First-principles data

* rutile SnO2 (P42/mnm), N on O's site next to interstitial H, in its lowest form at each charge: HSE06 (remark: not checked against measurements) change in formation energy at a hydrostatic volume change of -1.5% (charge 0) 71 meV, change in formation energy at a hydrostatic volume change of +1.5% (charge 0) -68 meV, change in formation energy at -2% biaxial strain in the (001) plane (charge 0) 143 meV, change in formation energy at +2% biaxial strain in the (001) plane (charge 0) -122 meV, change in formation energy at -1% strain under uniaxial stress along [100] in the most favourable orientation (charge 0) -11 meV, change in formation energy at +1% strain under uniaxial stress along [100] in the most favourable orientation (charge 0) -38 meV
* GaN, vacant N site, minimum-energy configuration at every charge state: HSE06 (remark: not checked against measurements) change in formation energy at a hydrostatic volume change of -1.5% (charge +1, Fermi level at the valence band top) -22 meV, change in formation energy at a hydrostatic volume change of +1.5% (charge +1, Fermi level at the valence band top) 10 meV, change in formation energy at -2% biaxial strain in the (001) plane (charge +1, Fermi level at the valence band top) -33 meV, change in formation energy at +2% biaxial strain in the (001) plane (charge +1, Fermi level at the valence band top) 67 meV, change in formation energy at -1% strain under uniaxial stress along [100] in the most favourable orientation (charge +1, Fermi level at the valence band top) 36 meV, change in formation energy at +1% strain under uniaxial stress along [100] in the most favourable orientation (charge +1, Fermi level at the valence band top) 29 meV
* 4H-SiC (P63mc), vacancy of C next to interstitial H, in its lowest form at each charge: HSE06 (remark: not checked against measurements) change in formation energy at a hydrostatic volume change of -1.5% (charge +1, Fermi level at the valence band top) 22 meV, change in formation energy at a hydrostatic volume change of +1.5% (charge +1, Fermi level at the valence band top) -29 meV, change in formation energy at -1% strain under uniaxial stress along [100] in the most favourable orientation (charge +1, Fermi level at the valence band top) -49 meV, change in formation energy at +1% strain under uniaxial stress along [100] in the most favourable orientation (charge +1, Fermi level at the valence band top) -1 meV
* beta-Si3N4 (P63/m), interstitial Ti, in its lowest form at each charge: HSE06 (remark: the supercell may bias an open shell's anisotropy; not checked against measurements) change in formation energy at a hydrostatic volume change of -1.5% (charge +1, Fermi level at the valence band top) 68 meV, change in formation energy at a hydrostatic volume change of +1.5% (charge +1, Fermi level at the valence band top) -65 meV, change in formation energy at -2% biaxial strain in the (001) plane (charge +1, Fermi level at the valence band top) 167 meV, change in formation energy at +2% biaxial strain in the (001) plane (charge +1, Fermi level at the valence band top) -126 meV, change in formation energy at -1% strain under uniaxial stress along [100] (charge +1, Fermi level at the valence band top) 30 meV, change in formation energy at +1% strain under uniaxial stress along [100] (charge +1, Fermi level at the valence band top) -13 meV
* InGaZnO4 (P2/m), N on O's site next to Sn on Ga's site, with its cations ordered, in its lowest form at each charge: HSE06 (remark: the supercell may bias an open shell's anisotropy; not checked against measurements) change in formation energy at a hydrostatic volume change of -1.5% (charge +1, Fermi level at the valence band top) 193 meV, change in formation energy at a hydrostatic volume change of +1.5% (charge +1, Fermi level at the valence band top) -187 meV, change in formation energy at -2% biaxial strain in the (001) plane (charge +1, Fermi level at the valence band top) -2 meV, change in formation energy at +2% biaxial strain in the (001) plane (charge +1, Fermi level at the valence band top) 56 meV, change in formation energy at -1% strain under uniaxial stress along [100] (charge +1, Fermi level at the valence band top) 1 meV, change in formation energy at +1% strain under uniaxial stress along [100] (charge +1, Fermi level at the valence band top) 0 meV
* θ-TaN (P-6m2, #187), Mn incorporated on the Ta sublattice: PBEsol (remark: not checked against measurements) change in formation energy at a hydrostatic volume change of -1.5% -104 meV, change in formation energy at a hydrostatic volume change of +1.5% 92 meV, change in formation energy at -2% biaxial strain in the (001) plane -164 meV, change in formation energy at +2% biaxial strain in the (001) plane 72 meV, change in formation energy at -1% strain under uniaxial stress along [100] -23 meV, change in formation energy at +1% strain under uniaxial stress along [100] 18 meV
* AlN, vacant N site complexed with Zn incorporated on the Al sublattice, minimum-energy configuration at every charge state: HSE06 (remark: not checked against measurements) change in formation energy at a hydrostatic volume change of -1.5% (charge +1, Fermi level at the valence band top) 109 meV, change in formation energy at a hydrostatic volume change of +1.5% (charge +1, Fermi level at the valence band top) -117 meV, change in formation energy at -2% biaxial strain in the (001) plane (charge +1, Fermi level at the valence band top) -13 meV, change in formation energy at +2% biaxial strain in the (001) plane (charge +1, Fermi level at the valence band top) -89 meV, change in formation energy at -1% strain under uniaxial stress along [100] in the most favourable orientation (charge +1, Fermi level at the valence band top) -6 meV, change in formation energy at +1% strain under uniaxial stress along [100] in the most favourable orientation (charge +1, Fermi level at the valence band top) -16 meV
* α-Al2O3, vacant O site complexed with Ge incorporated on the Al sublattice, minimum-energy configuration at every charge state: HSE06 (remark: not checked against measurements) change in formation energy at a hydrostatic volume change of -1.5% (charge +1, Fermi level at the valence band top) 27 meV, change in formation energy at a hydrostatic volume change of +1.5% (charge +1, Fermi level at the valence band top) -36 meV, change in formation energy at -2% biaxial strain in the (001) plane (charge +1, Fermi level at the valence band top) 87 meV, change in formation energy at +2% biaxial strain in the (001) plane (charge +1, Fermi level at the valence band top) 65 meV, change in formation energy at -1% strain under uniaxial stress along [100] in the most favourable orientation (charge +1, Fermi level at the valence band top) -20 meV, change in formation energy at +1% strain under uniaxial stress along [100] in the most favourable orientation (charge +1, Fermi level at the valence band top) -30 meV
* hcp Co (P6_3/mmc, #194), Mn at a substitutional site: RPBE (remark: this method missed its lab check) change in formation energy at a hydrostatic volume change of -1.5% 7 meV, change in formation energy at a hydrostatic volume change of +1.5% -11 meV, change in formation energy at -2% biaxial strain in the (001) plane 43 meV, change in formation energy at +2% biaxial strain in the (001) plane -71 meV, change in formation energy at -1% strain under uniaxial stress along [100] 8 meV, change in formation energy at +1% strain under uniaxial stress along [100] -8 meV
* C (Fd-3m), Cd on C's site, in its lowest form at each charge: HSE06 change in formation energy at a hydrostatic volume change of -1.5% (charge 0) 665 meV, change in formation energy at a hydrostatic volume change of +1.5% (charge 0) -649 meV, change in formation energy at -2% biaxial strain in the (001) plane in the most favourable orientation (charge 0) 1369 meV, change in formation energy at +2% biaxial strain in the (001) plane in the most favourable orientation (charge 0) -1630 meV, change in formation energy at -1% strain under uniaxial stress along [110] in the most favourable orientation (charge 0) 333 meV
* rutile GeO2 (P4_2/mnm, #136), H interstitial complexed with N incorporated on the O sublattice, minimum-energy configuration at every charge state: HSE06 (remark: not checked against measurements) change in formation energy at a hydrostatic volume change of -1.5% (charge 0) 79 meV, change in formation energy at a hydrostatic volume change of +1.5% (charge 0) -76 meV, change in formation energy at -2% biaxial strain in the (001) plane (charge 0) 157 meV, change in formation energy at +2% biaxial strain in the (001) plane (charge 0) -127 meV, change in formation energy at -1% strain under uniaxial stress along [100] in the most favourable orientation (charge 0) -15 meV, change in formation energy at +1% strain under uniaxial stress along [100] in the most favourable orientation (charge 0) -53 meV
* anatase TiO2 (I41/amd), Al on Ti's site next to N on O's site, in its lowest form at each charge: HSE06 (remark: not checked against measurements) change in formation energy at a hydrostatic volume change of -1.5% (charge +4, Fermi level at the valence band top) 323 meV, change in formation energy at -2% biaxial strain in the (001) plane (charge +4, Fermi level at the valence band top) 38 meV, change in formation energy at -1% strain under uniaxial stress along [100] in the most favourable orientation (charge +4, Fermi level at the valence band top) -59 meV
* monoclinic ZrO2 (P2_1/c, #14), Pd incorporated on the Zr sublattice, minimum-energy configuration at every charge state: HSE06 (remark: not checked against measurements) change in formation energy at a hydrostatic volume change of -1.5% (charge 0) -37 meV, change in formation energy at a hydrostatic volume change of +1.5% (charge 0) 44 meV, change in formation energy at -2% biaxial strain in the (001) plane (charge 0) -226 meV, change in formation energy at +2% biaxial strain in the (001) plane (charge 0) 182 meV, change in formation energy at -1% strain under uniaxial stress along [100] (charge 0) -3 meV, change in formation energy at +1% strain under uniaxial stress along [100] (charge 0) 5 meV
* monoclinic Ga2O3, Co incorporated on the Ga sublattice, minimum-energy configuration at every charge state: HSE06 (remark: the supercell may bias an open shell's anisotropy; not checked against measurements) change in formation energy at a hydrostatic volume change of -1.5% (charge -1, Fermi level at the valence band top) 66 meV, change in formation energy at a hydrostatic volume change of +1.5% (charge -1, Fermi level at the valence band top) -68 meV, change in formation energy at -2% biaxial strain in the (001) plane (charge -1, Fermi level at the valence band top) 125 meV, change in formation energy at +2% biaxial strain in the (001) plane (charge -1, Fermi level at the valence band top) -252 meV, change in formation energy at -1% strain under uniaxial stress along [100] (charge -1, Fermi level at the valence band top) 14 meV, change in formation energy at +1% strain under uniaxial stress along [100] (charge -1, Fermi level at the valence band top) -17 meV
* wurtzite BeO (P63mc), vacancy of Be, in its lowest form at each charge: HSE06 (remark: not checked against measurements) change in formation energy at a hydrostatic volume change of -1.5% (charge -1, Fermi level at the valence band top) 71 meV, change in formation energy at a hydrostatic volume change of +1.5% (charge -1, Fermi level at the valence band top) -79 meV, change in formation energy at -2% biaxial strain in the (001) plane (charge -1, Fermi level at the valence band top) 238 meV, change in formation energy at +2% biaxial strain in the (001) plane (charge -1, Fermi level at the valence band top) -402 meV, change in formation energy at -1% strain under uniaxial stress along [100] in the most favourable orientation (charge -1, Fermi level at the valence band top) 53 meV, change in formation energy at +1% strain under uniaxial stress along [100] in the most favourable orientation (charge -1, Fermi level at the valence band top) -75 meV
* zinc-blende SiGe (F-43m), Mn on Si's site, an ordered alloy, in its lowest form at each charge: HSE06 (remark: not checked against measurements) change in formation energy at a hydrostatic volume change of -1.5% (charge -1, Fermi level at the valence band top) 59 meV, change in formation energy at a hydrostatic volume change of +1.5% (charge -1, Fermi level at the valence band top) -61 meV, change in formation energy at -2% biaxial strain in the (001) plane in the most favourable orientation (charge -1, Fermi level at the valence band top) -113 meV, change in formation energy at +2% biaxial strain in the (001) plane in the most favourable orientation (charge -1, Fermi level at the valence band top) -428 meV, change in formation energy at +1% strain under uniaxial stress along [110] in the most favourable orientation (charge -1, Fermi level at the valence band top) -101 meV